{"compound": "Li2PbO3 (lithium metaplumbate)", "space_group": "C2/c", "system": "(010) surface, 4.6 Å slab", "method": "GGA-PBEsol", "electron affinity [eV]": 4.33}
{"compound": "KIrS2", "system": "(11-20) film, about 11 Å thick (on the ordered crystal's own axes), with Rb for the outermost K", "method": "GGA-PBEsol", "electron affinity [eV]": 2.64}
{"compound": "SrZn2As2", "system": "slab model of the (100) surface, ≈8-Å-thick layer, indices in the ordered crystal's lattice basis", "method": "r²SCAN", "electron affinity [eV]": 3.52}
{"compound": "LiAuS2 (100) surface", "space_group": "C2/m", "system": "6.7 Å slab", "method": "r²SCAN", "electron affinity [eV]": 5.27}